Relaxed structures from a DFT study of a Si vacancy near the interface of Si2N2O on Si(001)

They can include metastable forms and reference structures, such as a clean host or a free molecule. Learned potentials proposed many of the starting structures, and made any amorphous part.

A periodic cell (H8N50O25Si160, charge +2), relaxed in HSE06:
243
Lattice="11.5491 0 0 0 11.5491 0 -0.0578 0.2343 28.0609" pbc="T T T"
O 7.346 7.49 0.104
N 11.316 0.171 0.174
O 5.902 3.018 0.364
Si 6.703 10.954 0.41
N 2.65 2.817 0.64
Si 1.386 0.071 0.821
Si 9.513 3.973 0.789
Si 2.094 4.405 0.818
Si 5.886 7.455 0.864
Si 1.34 7.698 0.901
Si 9.719 0.088 0.979
Si 10.48 7.825 1.015
Si 5.837 3.153 2.025
Si 1.922 9.686 2.045
Si 2.084 1.928 2.127
Si 9.669 5.923 2.143
Si 9.611 2.103 2.197
Si 5.978 9.494 2.161
Si 9.791 9.699 2.274
Si 5.81 5.598 2.359
Si 1.989 6.009 2.442
Si 4.022 2.199 3.408
Si 7.641 2.213 3.423
Si 3.924 9.836 3.366
Si 0.073 2.175 3.451
Si 11.514 5.829 3.639
Si 7.783 5.966 3.591
Si 7.834 9.7 3.587
Si 0.142 9.793 3.618
Si 3.946 5.977 3.709
Si 3.999 0.22 4.766
Si 7.705 0.211 4.783
Si 0.12 0.234 4.858
Si 3.874 3.992 4.949
Si 7.774 4.024 4.926
Si 0.061 7.834 4.935
Si 3.941 7.974 4.905
Si 0.033 3.946 4.983
Si 7.773 7.84 5
Si 5.845 0.145 6.227
Si 2.054 0.2 6.187
Si 9.67 0.198 6.165
Si 1.968 3.967 6.301
Si 5.828 4.003 6.263
Si 9.657 3.965 6.316
Si 9.702 7.836 6.333
Si 2.003 7.859 6.27
Si 5.826 7.872 6.321
Si 9.653 2.04 7.642
Si 1.989 2.053 7.642
Si 5.822 2.071 7.608
Si 1.99 5.904 7.62
Si 5.8 5.903 7.647
Si 1.992 9.817 7.586
Si 5.827 9.809 7.647
Si 9.668 9.827 7.601
Si 9.671 5.887 7.669
Si 0.043 2.04 8.983
Si 3.905 2.075 8.991
Si 7.724 2.051 8.996
Si 0.068 5.863 8.989
Si 3.878 5.867 9.012
Si 7.727 5.877 9.012
Si 0.06 9.798 8.961
Si 3.889 9.793 8.997
Si 7.747 9.802 9.002
Si 0.052 7.811 10.28
Si 3.87 7.819 10.305
Si 7.716 7.831 10.312
Si 0.04 0.147 10.363
Si 3.884 0.179 10.366
Si 7.714 0.167 10.395
Si 0.045 3.943 10.386
Si 7.716 3.944 10.4
Si 3.862 3.951 10.414
Si 9.666 7.781 11.613
Si 9.661 0.14 11.72
Si 1.96 0.202 11.727
Si 1.956 7.81 11.668
Si 5.777 7.775 11.665
Si 5.777 0.164 11.762
Si 1.935 3.931 11.811
Si 5.782 3.914 11.78
Si 9.66 3.924 11.755
Si 9.655 9.689 12.944
Si 9.611 5.899 13.037
Si 5.729 9.706 12.969
Si 1.937 9.773 12.953
Si 1.949 5.914 13.094
Si 5.786 5.86 13.084
Si 5.755 2.038 13.247
Si 9.69 2.009 13.175
Si 1.92 2.027 13.263
Si 7.691 9.556 14.195
Si 3.806 9.705 14.331
Si 0.025 9.844 14.279
Si 7.705 5.798 14.449
Si -0.028 6.016 14.379
Si 7.761 1.954 14.524
Si 3.884 5.826 14.482
Si 3.818 1.995 14.702
Si -0.007 2.052 14.693
Si 7.663 11.373 15.587
Si 3.789 7.81 15.719
Si 7.604 7.762 15.723
Si -0.017 8.014 15.669
Si 0.009 4.205 15.837
Si 7.823 3.906 15.895
Si 3.806 11.439 15.907
Si 11.444 11.497 15.949
Si 3.826 4.02 16.058
Si 9.55 8.231 16.912
Si 5.851 10.672 16.889
Si 1.858 7.861 17.079
Si 5.658 8.156 17.073
Si 5.896 3.66 17.228
Si 9.356 11.111 17.166
Si 9.735 4.431 17.303
Si 1.812 4.637 17.308
Si 1.833 11.076 17.26
O 9.252 0.993 18.002
N 1.695 6.297 18.017
N 1.907 9.427 17.998
N 9.089 9.589 18.062
N 6.055 2.173 18.262
H 10.05 3.355 18.265
O 5.337 7.244 18.449
O 1.531 3.47 18.453
Si 9.757 6.584 18.456
N 1.936 0.612 18.618
N 6.291 4.664 18.641
Si 6.128 0.469 18.723
N 8.251 7.15 19.102
Si 1.732 2.171 19.389
Si 5.492 5.949 19.44
Si 8.809 1.429 19.482
Si 6.609 3.228 19.512
Si 8.293 8.844 19.487
N 11.018 7.043 19.628
N 4.851 11.169 19.617
Si 3.313 0.306 19.723
Si 1.111 6.549 19.658
Si 1.665 9.43 19.704
N 7.456 0.456 19.882
H 7.905 6.666 19.924
N 3.36 2.013 19.975
N 8.216 2.988 19.955
N 4.09 5.1 19.994
O 6.819 9.363 20.005
O 0.098 9.633 20.084
O 10.078 1.125 20.441
N 2.114 7.88 20.351
N 2.546 10.59 20.643
Si 4.093 3.387 20.652
N 1.324 5.293 20.748
Si 10.839 8.374 20.727
Si 5.491 9.975 20.784
N 0.774 2.46 20.882
O 5.682 3.082 20.862
O 6.226 6.407 20.885
N 9.226 8.784 20.949
Si 2.974 5.442 21.226
Si 10.818 2.042 21.548
N 4.741 8.542 21.509
Si 7.439 0.317 21.591
Si 8.408 3.242 21.658
Si 1.301 3.873 21.715
O 10.019 3.465 21.766
Si 3.075 8.093 21.821
N 3.016 3.845 21.864
N 5.977 11.118 22.033
H 7.68 4.421 22.107
Si 5.893 7.353 22.191
O 11.474 8.104 22.206
Si 2.405 10.726 22.313
N 8.638 10.939 22.351
N 8.002 1.751 22.473
N 3.055 6.535 22.512
Si 8.644 9.251 22.482
N 7.22 8.289 22.834
O 1.04 11.366 22.839
O 3.575 11.645 22.867
N 2.547 9.196 23.01
N 10.718 1.39 23.17
Si 5.107 0.278 23.297
H 5.927 2.559 23.301
Si 9.107 0.701 23.359
N 0.709 4.215 23.351
N 5.128 1.989 23.526
N 5.341 6.275 23.603
Si 11.003 8.013 23.746
H 6.95 8.475 23.797
Si 0.752 1.038 23.852
N 10.332 6.447 23.909
N 9.693 9.122 23.925
N 2.133 2.08 23.953
Si 3.709 5.912 23.99
O 7.71 5.558 24.2
Si 11.202 5.059 24.314
Si 3.782 2.569 24.359
N 3.386 4.267 24.455
Si 1.776 3.643 24.593
Si 2.131 9.309 24.654
N 0.795 8.17 24.841
Si 9.101 5.835 24.904
Si 6.317 5.86 24.93
N 5.388 11.342 24.916
N 8.527 11.601 24.896
H 1.711 10.643 24.974
N 9.854 4.294 25.08
H 5.134 10.414 25.229
Si 9.19 10.054 25.269
O 0.466 0.688 25.413
N 3.154 6.741 25.41
N 0.631 5.503 25.707
Si 1.461 6.951 25.828
O 6.405 7.253 25.778
O 3.382 9.243 25.789
O 6.063 4.651 26.036
Si 5.354 1.01 26.117
N 3.998 2.057 26.073
O 8.061 9.248 26.144
N 6.814 1.977 26.214
Si 8.222 1.001 26.32
N 1.459 3.167 26.258
O 8.887 6.718 26.252
O 10.375 10.482 26.299
N 9.743 1.75 26.445
Si 10.931 0.464 26.547
Si 9.691 3.443 26.529
Si 7.697 7.755 26.605
Si 3.497 7.872 26.665
Si 2.622 2.202 27.1
Si 6.719 3.506 27.052
Si 0.709 4.461 27.073
N 1.927 7.582 27.386
N 8.318 3.925 27.495
O 5.436 11.662 27.542
O 2.265 0.677 27.579
N 10.77 4.061 27.726
H 10.015 8.184 27.665
O 4.642 7.854 27.798
N 8.167 11.707 27.939

A periodic cell (H8N50O25Si160, charge +1, net moment 1 μB), relaxed in HSE06:
243
Lattice="11.5491 0 0 0 11.5491 0 -0.0578 0.2343 28.0609" pbc="T T T"
O 7.353 7.62 0.108
N 11.305 0.173 0.171
O 5.978 3.127 0.501
N 2.657 2.796 0.649
Si 6.555 11.526 0.677
Si 1.373 0.057 0.808
Si 9.536 3.968 0.818
Si 2.128 4.392 0.819
Si 1.346 7.708 0.908
Si 5.887 7.747 0.85
Si 9.687 0.108 0.971
Si 10.486 7.84 1.018
Si 6.027 2.025 1.795
Si 2.125 1.872 2.126
Si 9.686 5.928 2.139
Si 1.938 9.683 2.059
Si 5.986 9.719 2.119
Si 9.676 2.09 2.231
Si 5.801 5.929 2.279
Si 9.785 9.713 2.27
Si 1.987 6.001 2.432
Si 4.111 2.001 3.355
Si 3.954 9.783 3.38
Si 7.73 2.115 3.487
Si 0.137 2.151 3.466
Si 7.774 5.942 3.542
Si 11.524 5.816 3.639
Si 7.823 9.671 3.576
Si 0.142 9.777 3.611
Si 3.956 5.931 3.667
Si 3.993 0.126 4.811
Si 7.769 0.138 4.832
Si 3.951 3.893 4.832
Si 0.144 0.204 4.871
Si 7.77 3.995 4.883
Si 0.072 7.819 4.934
Si 3.944 7.919 4.901
Si 0.066 3.929 4.979
Si 7.78 7.808 4.982
Si 5.871 0.103 6.233
Si 2.062 0.156 6.217
Si 9.712 0.156 6.202
Si 2.041 3.924 6.236
Si 5.843 3.966 6.236
Si 9.664 3.946 6.281
Si 2.014 7.825 6.27
Si 5.837 7.835 6.308
Si 9.707 7.809 6.324
Si 2.011 2.038 7.628
Si 5.838 2.041 7.597
Si 9.668 2.03 7.633
Si 2.024 5.854 7.59
Si 5.811 5.866 7.629
Si 2.004 9.775 7.602
Si 5.844 9.77 7.648
Si 9.694 9.786 7.617
Si 9.687 5.856 7.653
Si 0.061 2.032 8.972
Si 7.739 2.033 8.988
Si 3.922 2.055 8.983
Si 0.093 5.825 8.963
Si 3.896 5.843 9.003
Si 7.74 5.849 8.996
Si 0.078 9.759 8.977
Si 3.908 9.765 9
Si 7.763 9.772 9.004
Si 0.075 7.769 10.276
Si 3.886 7.791 10.304
Si 7.73 7.8 10.307
Si 0.053 0.133 10.352
Si 7.726 0.147 10.387
Si 3.897 0.16 10.36
Si 0.059 3.925 10.383
Si 3.877 3.932 10.41
Si 7.728 3.924 10.396
Si 9.683 7.754 11.606
Si 9.674 0.127 11.713
Si 1.971 0.188 11.722
Si 1.973 7.788 11.669
Si 5.793 7.755 11.664
Si 5.79 0.151 11.758
Si 1.949 3.918 11.809
Si 5.794 3.901 11.778
Si 9.672 3.911 11.751
Si 9.668 9.672 12.933
Si 1.945 9.759 12.948
Si 9.622 5.883 13.038
Si 5.74 9.693 12.964
Si 5.796 5.846 13.086
Si 1.961 5.899 13.097
Si 5.765 2.028 13.245
Si 9.699 1.998 13.172
Si 1.93 2.015 13.26
Si 7.703 9.548 14.189
Si 3.816 9.7 14.328
Si 0.033 9.837 14.276
Si -0.019 6.009 14.38
Si 7.769 1.95 14.524
Si 3.893 5.822 14.486
Si 7.715 5.791 14.452
Si 0.001 2.049 14.691
Si 3.827 1.99 14.702
Si 7.671 11.367 15.582
Si 3.795 7.809 15.722
Si 7.608 7.758 15.723
Si -0.014 8.01 15.669
Si 0.014 4.203 15.842
Si 7.829 3.902 15.899
Si 3.814 11.435 15.905
Si 11.449 11.496 15.945
Si 3.828 4.019 16.06
Si 9.551 8.234 16.914
Si 5.86 10.675 16.89
Si 1.86 7.867 17.081
Si 5.663 8.159 17.077
Si 5.896 3.669 17.229
Si 9.36 11.116 17.166
Si 9.739 4.435 17.309
Si 1.815 4.645 17.314
Si 1.837 11.086 17.261
O 9.252 0.997 18.003
N 1.695 6.305 18.019
N 1.906 9.435 17.997
N 9.091 9.594 18.06
N 6.054 2.181 18.259
H 10.061 3.362 18.273
O 1.532 3.483 18.461
Si 9.757 6.593 18.463
O 5.34 7.252 18.454
N 1.941 0.632 18.611
N 6.287 4.676 18.641
Si 6.132 0.478 18.723
N 8.253 7.162 19.111
Si 1.73 2.186 19.401
Si 8.809 1.44 19.483
Si 6.606 3.238 19.51
Si 5.49 5.958 19.451
Si 8.293 8.858 19.492
N 11.019 7.055 19.629
N 4.851 11.179 19.609
Si 3.315 0.321 19.72
Si 1.114 6.561 19.664
Si 1.668 9.439 19.704
N 7.456 0.47 19.884
N 8.213 3.002 19.95
H 7.904 6.681 19.934
N 3.358 2.025 19.985
N 4.09 5.111 20.004
O 6.817 9.376 20.003
O 0.102 9.64 20.089
N 2.121 7.892 20.348
O 10.08 1.143 20.439
N 2.546 10.605 20.633
Si 4.091 3.397 20.67
Si 10.836 8.385 20.734
N 1.324 5.311 20.757
Si 5.491 9.992 20.79
N 0.768 2.481 20.887
O 5.683 3.094 20.858
O 6.223 6.423 20.895
N 9.227 8.814 20.948
Si 2.975 5.458 21.238
N 4.744 8.56 21.52
Si 7.433 0.341 21.598
Si 10.811 2.06 21.554
Si 8.401 3.264 21.656
Si 1.296 3.892 21.73
O 10.012 3.486 21.757
Si 3.076 8.113 21.824
N 3.011 3.862 21.872
N 5.969 11.143 22.026
H 7.679 4.451 22.095
Si 5.895 7.364 22.211
O 11.463 8.093 22.207
Si 2.393 10.755 22.302
N 8.629 10.97 22.363
N 7.991 1.779 22.474
N 3.066 6.557 22.518
Si 8.647 9.28 22.487
N 7.229 8.302 22.838
O 1.032 11.417 22.808
O 3.567 11.67 22.85
N 2.519 9.222 22.992
N 10.704 1.419 23.175
Si 5.096 0.317 23.288
Si 9.09 0.735 23.384
H 5.947 2.565 23.404
N 0.698 4.245 23.357
N 5.094 2.033 23.476
N 5.349 6.288 23.626
Si 10.991 8.026 23.754
H 6.987 8.459 23.815
Si 0.743 1.069 23.851
N 2.121 2.115 23.945
N 10.312 6.468 23.936
N 9.704 9.16 23.913
Si 3.713 5.94 24.007
O 7.7 5.555 24.246
Si 11.195 5.085 24.333
Si 3.771 2.594 24.361
N 3.377 4.298 24.463
Si 1.768 3.674 24.606
Si 2.096 9.334 24.636
N 0.79 8.172 24.836
Si 9.092 5.85 24.945
H 1.633 10.656 24.93
N 5.404 11.396 24.893
N 8.514 11.644 24.916
Si 6.31 5.874 24.978
N 9.861 4.318 25.11
H 5.291 10.443 25.204
Si 9.184 10.094 25.259
O 0.462 0.709 25.407
N 3.168 6.786 25.417
N 0.654 5.513 25.712
Si 1.474 6.971 25.836
O 6.397 7.278 25.8
O 3.338 9.302 25.759
Si 5.346 1.017 26.144
N 3.988 2.074 26.061
O 6.058 4.682 26.104
O 8.054 9.271 26.087
N 6.797 2.014 26.257
N 1.457 3.174 26.262
O 8.868 6.744 26.283
O 10.377 10.498 26.285
Si 8.206 1.018 26.392
N 9.748 1.765 26.438
Si 10.925 0.481 26.546
Si 9.704 3.449 26.552
Si 7.688 7.809 26.615
Si 3.493 7.953 26.657
Si 2.616 2.196 27.096
Si 6.725 3.535 27.122
Si 0.724 4.471 27.086
N 1.931 7.619 27.386
N 8.343 3.934 27.523
O 5.399 11.669 27.516
O 2.249 0.671 27.563
N 10.792 4.069 27.746
H 10.037 8.187 27.662
O 4.642 8.024 27.771
N 8.135 0.266 28.002

A periodic cell (H8N50O25Si160, charge +1, net moment 1 μB), relaxed in HSE06:
243
Lattice="11.5491 0 0 0 11.5491 0 -0.0578 0.2343 28.0609" pbc="T T T"
O 7.338 7.49 0.106
N 11.321 0.157 0.183
O 5.93 3.017 0.37
Si 6.71 10.959 0.419
N 2.624 2.783 0.613
Si 2.497 4.531 0.588
Si 1.4 0.051 0.832
Si 9.553 3.981 0.802
Si 5.875 7.462 0.864
Si 1.345 7.666 0.914
Si 9.729 0.09 0.99
Si 10.485 7.82 1.024
Si 5.825 3.161 2.028
Si 1.913 9.66 2.041
Si 2.063 1.942 2.071
Si 9.62 2.106 2.207
Si 9.667 5.926 2.16
Si 5.973 9.499 2.167
Si 9.792 9.696 2.279
Si 5.771 5.606 2.359
Si 1.958 5.901 2.36
Si 0.089 2.172 3.445
Si 3.986 2.214 3.387
Si 7.637 2.221 3.418
Si 3.91 9.837 3.366
Si 11.534 5.826 3.624
Si 7.76 5.969 3.581
Si 7.832 9.702 3.589
Si 0.143 9.787 3.624
Si 3.88 5.993 3.678
Si 3.986 0.234 4.75
Si 7.699 0.217 4.78
Si 0.113 0.236 4.852
Si 3.862 4.011 4.93
Si 7.764 4.03 4.923
Si 0.054 7.821 4.931
Si 3.931 7.97 4.899
Si 0.022 3.947 4.975
Si 7.766 7.839 4.999
Si 2.047 0.202 6.182
Si 5.831 0.151 6.215
Si 9.666 0.199 6.163
Si 1.96 3.97 6.29
Si 5.812 4.008 6.251
Si 9.651 3.967 6.311
Si 9.698 7.838 6.33
Si 1.994 7.863 6.267
Si 5.816 7.874 6.314
Si 9.644 2.043 7.638
Si 1.982 2.057 7.634
Si 5.812 2.076 7.599
Si 1.983 5.905 7.614
Si 5.793 5.904 7.641
Si 1.985 9.82 7.583
Si 5.818 9.813 7.638
Si 9.659 9.828 7.597
Si 9.664 5.889 7.666
Si 0.036 2.043 8.978
Si 3.897 2.077 8.986
Si 7.715 2.053 8.991
Si 0.062 5.866 8.985
Si 3.87 5.869 9.007
Si 7.719 5.879 9.007
Si 0.052 9.8 8.957
Si 3.883 9.796 8.993
Si 7.737 9.805 8.997
Si 0.046 7.814 10.277
Si 3.864 7.821 10.301
Si 7.709 7.833 10.309
Si 0.033 0.15 10.36
Si 3.878 0.182 10.363
Si 7.706 0.169 10.391
Si 0.039 3.945 10.382
Si 7.709 3.945 10.397
Si 3.856 3.954 10.41
Si 9.66 7.783 11.61
Si 9.654 0.142 11.717
Si 1.954 0.203 11.725
Si 1.951 7.812 11.665
Si 5.771 7.776 11.663
Si 5.77 0.166 11.761
Si 1.929 3.933 11.808
Si 5.776 3.916 11.778
Si 9.654 3.926 11.752
Si 9.65 9.691 12.943
Si 9.606 5.9 13.035
Si 5.723 9.707 12.969
Si 1.932 9.775 12.952
Si 1.944 5.916 13.092
Si 5.78 5.862 13.082
Si 5.749 2.04 13.247
Si 9.684 2.011 13.173
Si 1.915 2.028 13.261
Si 7.686 9.558 14.196
Si 3.801 9.706 14.332
Si 0.02 9.844 14.28
Si 7.7 5.8 14.449
Si 11.516 6.017 14.379
Si 7.756 1.955 14.524
Si 3.879 5.828 14.482
Si 3.813 1.996 14.703
Si -0.012 2.053 14.692
Si 7.658 11.374 15.589
Si 3.785 7.811 15.722
Si 7.6 7.764 15.724
Si -0.021 8.014 15.671
Si 0.006 4.207 15.838
Si 7.819 3.908 15.895
Si 3.802 11.439 15.909
Si 11.441 11.498 15.951
Si 3.822 4.021 16.059
Si 9.546 8.232 16.915
Si 5.847 10.674 16.892
Si 1.854 7.86 17.084
Si 5.655 8.156 17.076
Si 5.893 3.66 17.23
Si 9.352 11.111 17.168
Si 9.731 4.434 17.303
Si 1.809 4.637 17.311
Si 1.829 11.077 17.266
O 9.248 0.993 18.005
N 1.69 6.296 18.02
N 1.903 9.427 18.003
N 9.086 9.59 18.064
N 6.054 2.172 18.263
H 10.046 3.356 18.264
O 5.335 7.241 18.45
O 1.529 3.467 18.452
Si 9.756 6.585 18.46
N 1.934 0.613 18.622
N 6.291 4.664 18.642
Si 6.127 0.468 18.729
N 8.249 7.152 19.105
Si 1.73 2.173 19.397
Si 5.489 5.947 19.446
Si 8.808 1.428 19.487
Si 6.609 3.228 19.513
Si 8.291 8.845 19.493
N 11.017 7.04 19.632
N 4.85 11.168 19.62
Si 3.311 0.305 19.728
Si 1.111 6.546 19.666
Si 1.665 9.428 19.711
N 7.455 0.455 19.886
H 7.901 6.668 19.927
N 3.36 2.012 19.977
N 8.214 2.987 19.956
N 4.09 5.097 19.997
O 6.815 9.364 20.006
O 0.097 9.629 20.088
O 10.081 1.126 20.439
N 2.115 7.878 20.352
N 2.546 10.589 20.646
Si 4.093 3.384 20.66
Si 10.836 8.371 20.734
N 1.325 5.29 20.753
Si 5.489 9.975 20.793
N 0.774 2.462 20.884
O 5.683 3.08 20.862
O 6.225 6.407 20.887
N 9.224 8.787 20.952
Si 2.975 5.438 21.233
N 4.741 8.54 21.514
Si 7.438 0.316 21.598
Si 10.819 2.042 21.552
Si 8.406 3.241 21.662
Si 1.302 3.87 21.732
O 10.016 3.465 21.761
Si 3.075 8.089 21.827
N 3.018 3.843 21.868
N 5.975 11.121 22.036
H 7.678 4.42 22.107
Si 5.891 7.347 22.201
O 11.468 8.095 22.209
Si 2.402 10.723 22.319
N 8.637 10.939 22.356
N 8.003 1.75 22.475
N 3.063 6.532 22.515
Si 8.646 9.251 22.491
N 7.22 8.288 22.835
O 1.039 11.376 22.828
O 3.577 11.633 22.877
N 2.536 9.191 23.006
N 10.717 1.391 23.169
Si 5.107 0.283 23.306
H 5.926 2.56 23.336
Si 9.11 0.701 23.367
N 0.705 4.21 23.353
N 5.112 1.995 23.516
N 5.345 6.266 23.607
Si 11.004 8.004 23.755
H 6.965 8.454 23.807
Si 0.753 1.041 23.856
N 2.127 2.086 23.949
N 10.336 6.442 23.924
N 9.695 9.121 23.928
Si 3.71 5.909 24.004
O 7.719 5.563 24.197
Si 11.212 5.056 24.334
Si 3.771 2.565 24.371
N 3.38 4.267 24.465
Si 1.763 3.648 24.622
Si 2.127 9.298 24.656
N 0.797 8.155 24.84
Si 9.106 5.825 24.917
Si 6.327 5.858 24.936
N 5.409 11.35 24.919
N 8.538 11.606 24.903
H 1.692 10.63 24.959
N 9.862 4.29 25.092
H 5.159 10.421 25.232
Si 9.195 10.055 25.277
O 0.461 0.663 25.403
N 3.161 6.757 25.407
N 0.671 5.469 25.703
Si 1.468 6.938 25.836
O 6.411 7.257 25.773
O 3.387 9.255 25.775
O 6.092 4.652 26.044
Si 5.361 1.017 26.126
N 3.992 2.042 26.073
O 8.062 9.246 26.143
N 6.827 1.983 26.217
Si 8.238 1.011 26.33
N 1.437 3.128 26.258
O 8.884 6.714 26.259
O 10.377 10.475 26.306
N 9.763 1.751 26.454
Si 10.944 0.457 26.56
Si 9.739 3.449 26.553
Si 7.697 7.755 26.612
Si 3.491 7.89 26.668
Si 2.607 2.171 27.113
Si 6.751 3.511 27.066
Si 0.791 4.461 27.131
N 1.917 7.619 27.374
N 8.353 3.923 27.508
O 5.446 11.666 27.545
O 2.258 0.63 27.563
N 10.813 4.08 27.743
H 10.001 8.188 27.68
O 4.647 7.902 27.788
N 8.175 11.711 27.945

A periodic cell (H8N50O25Si160), relaxed in HSE06:
243
Lattice="11.5491 0 0 0 11.5491 0 -0.0578 0.2343 28.0609" pbc="T T T"
O 7.337 7.612 0.112
N 11.313 0.156 0.18
O 6.016 3.126 0.507
N 2.651 2.763 0.619
Si 2.551 4.511 0.607
Si 6.562 11.528 0.684
Si 1.39 0.036 0.818
Si 9.582 3.975 0.83
Si 1.348 7.672 0.918
Si 5.867 7.75 0.851
Si 9.7 0.108 0.981
Si 10.488 7.832 1.024
Si 6.027 2.026 1.8
Si 2.115 1.888 2.07
Si 1.928 9.655 2.053
Si 5.979 9.72 2.122
Si 9.691 2.09 2.24
Si 5.713 5.915 2.25
Si 9.671 5.93 2.151
Si 9.785 9.707 2.274
Si 1.948 5.893 2.352
Si 4.082 2.019 3.337
Si 3.94 9.783 3.379
Si 0.157 2.149 3.458
Si 7.734 2.111 3.483
Si 7.719 5.93 3.503
Si 11.53 5.814 3.621
Si 3.874 5.956 3.647
Si 7.818 9.667 3.575
Si 0.141 9.769 3.615
Si 3.98 0.14 4.793
Si 7.763 0.135 4.829
Si 3.934 3.916 4.814
Si 0.138 0.205 4.862
Si 7.753 3.999 4.871
Si 0.06 7.805 4.928
Si 3.927 7.921 4.902
Si 0.052 3.93 4.967
Si 7.759 7.791 4.963
Si 5.857 0.106 6.221
Si 2.054 0.157 6.211
Si 9.707 0.154 6.196
Si 2.027 3.928 6.225
Si 5.824 3.969 6.221
Si 9.652 3.947 6.27
Si 1.998 7.83 6.269
Si 5.823 7.835 6.3
Si 9.692 7.803 6.309
Si 2 2.042 7.619
Si 5.825 2.045 7.586
Si 9.655 2.031 7.624
Si 2.013 5.855 7.584
Si 5.801 5.865 7.621
Si 9.675 5.855 7.645
Si 1.992 9.778 7.598
Si 5.833 9.771 7.638
Si 9.678 9.781 7.607
Si 0.049 2.034 8.963
Si 7.726 2.033 8.981
Si 3.911 2.055 8.976
Si 0.082 5.826 8.957
Si 3.885 5.843 8.997
Si 7.729 5.848 8.99
Si 0.064 9.759 8.97
Si 3.898 9.765 8.994
Si 7.751 9.774 8.997
Si 0.041 0.134 10.345
Si 0.065 7.77 10.271
Si 3.878 7.792 10.299
Si 7.72 7.801 10.302
Si 7.716 0.148 10.382
Si 3.888 0.161 10.355
Si 0.05 3.926 10.378
Si 3.868 3.932 10.404
Si 7.719 3.924 10.39
Si 9.673 7.756 11.602
Si 9.664 0.129 11.709
Si 1.961 0.188 11.716
Si 9.663 3.911 11.747
Si 1.964 7.788 11.664
Si 5.784 7.756 11.66
Si 5.78 0.151 11.754
Si 1.94 3.918 11.804
Si 5.785 3.901 11.774
Si 9.66 9.673 12.93
Si 1.938 9.759 12.945
Si 9.614 5.884 13.035
Si 5.732 9.692 12.963
Si 5.788 5.847 13.084
Si 1.954 5.899 13.094
Si 5.757 2.028 13.242
Si 9.691 1.998 13.169
Si 1.922 2.014 13.256
Si 7.696 9.549 14.188
Si 3.808 9.7 14.327
Si 0.026 9.836 14.275
Si 7.708 5.792 14.45
Si -0.026 6.009 14.379
Si 7.762 1.95 14.522
Si 3.886 5.822 14.484
Si -0.006 2.048 14.689
Si 3.82 1.989 14.7
Si 7.666 11.367 15.582
Si 3.788 7.809 15.722
Si 7.603 7.759 15.723
Si -0.02 8.01 15.67
Si 0.01 4.203 15.841
Si 7.823 3.903 15.897
Si 3.808 11.434 15.906
Si 11.445 11.495 15.946
Si 3.823 4.018 16.06
Si 9.546 8.233 16.916
Si 5.855 10.676 16.892
Si 1.854 7.865 17.085
Si 5.658 8.157 17.078
Si 5.893 3.667 17.23
Si 9.355 11.116 17.167
Si 9.734 4.436 17.307
Si 1.811 4.643 17.315
Si 1.832 11.085 17.265
O 9.248 0.996 18.004
N 1.69 6.302 18.021
N 1.901 9.434 18
N 9.086 9.594 18.061
N 6.054 2.179 18.258
H 10.052 3.361 18.269
O 1.53 3.479 18.459
Si 9.755 6.593 18.466
O 5.337 7.248 18.453
N 1.938 0.631 18.614
N 6.287 4.674 18.64
Si 6.131 0.475 18.728
N 8.251 7.162 19.112
Si 1.727 2.187 19.408
Si 8.809 1.438 19.488
Si 6.607 3.236 19.509
Si 5.488 5.955 19.454
Si 8.29 8.858 19.497
N 11.017 7.051 19.631
N 4.849 11.177 19.61
Si 3.313 0.319 19.723
Si 1.113 6.556 19.671
Si 1.667 9.436 19.711
N 7.456 0.467 19.887
H 7.9 6.681 19.934
N 3.357 2.022 19.985
N 8.212 2.999 19.95
N 4.089 5.106 20.003
O 6.813 9.375 20.003
O 0.101 9.634 20.094
N 2.121 7.887 20.348
O 10.082 1.142 20.438
N 2.546 10.603 20.635
Si 4.092 3.393 20.675
Si 10.833 8.379 20.739
N 1.326 5.306 20.761
Si 5.489 9.99 20.796
N 0.768 2.482 20.888
O 5.684 3.09 20.855
O 6.221 6.422 20.894
N 9.224 8.815 20.951
Si 2.977 5.453 21.242
N 4.743 8.557 21.523
Si 7.433 0.338 21.604
Si 10.811 2.06 21.558
Si 8.399 3.26 21.66
Si 1.298 3.886 21.747
O 10.009 3.485 21.752
Si 3.076 8.107 21.828
N 3.014 3.859 21.874
N 5.967 11.144 22.026
H 7.675 4.447 22.095
Si 5.894 7.358 22.219
O 11.454 8.078 22.209
Si 2.389 10.751 22.307
N 8.629 10.967 22.368
N 7.992 1.775 22.476
N 3.076 6.552 22.518
Si 8.648 9.277 22.496
N 7.229 8.298 22.839
O 1.032 11.429 22.796
O 3.568 11.654 22.863
N 2.504 9.214 22.985
N 10.703 1.419 23.174
Si 5.097 0.32 23.294
Si 9.093 0.733 23.393
H 5.939 2.562 23.434
N 0.696 4.239 23.359
N 5.078 2.036 23.463
N 5.356 6.278 23.627
Si 10.99 8.012 23.762
H 7.004 8.43 23.823
Si 0.746 1.074 23.854
N 2.113 2.124 23.941
N 9.706 9.155 23.916
Si 3.717 5.936 24.018
N 10.317 6.459 23.955
O 7.712 5.557 24.242
Si 3.759 2.589 24.369
Si 11.207 5.077 24.352
N 3.375 4.297 24.472
Si 1.757 3.686 24.64
Si 2.084 9.32 24.634
N 0.791 8.147 24.832
H 1.595 10.635 24.911
N 5.434 11.405 24.891
N 8.528 11.646 24.925
Si 9.098 5.836 24.962
Si 6.323 5.871 24.982
N 9.872 4.311 25.123
H 5.355 10.448 25.202
Si 9.191 10.092 25.269
O 0.461 0.686 25.398
N 3.179 6.801 25.412
N 0.705 5.467 25.704
O 3.332 9.315 25.742
Si 1.484 6.95 25.841
O 6.404 7.283 25.79
Si 5.36 1.024 26.148
N 3.987 2.054 26.056
O 6.093 4.683 26.111
O 8.06 9.265 26.092
N 6.816 2.021 26.259
N 1.444 3.132 26.267
O 8.864 6.734 26.294
O 10.386 10.488 26.291
Si 8.226 1.027 26.404
N 9.773 1.764 26.448
Si 10.942 0.472 26.558
Si 9.76 3.452 26.577
Si 7.687 7.804 26.625
Si 3.484 7.973 26.657
Si 2.612 2.162 27.107
Si 6.766 3.538 27.134
Si 0.821 4.465 27.151
N 1.921 7.646 27.373
O 2.247 0.623 27.548
N 8.385 3.93 27.536
O 5.416 11.67 27.514
H 10.018 8.192 27.676
N 10.844 4.086 27.764
O 4.643 8.078 27.754
N 8.145 0.271 28.01
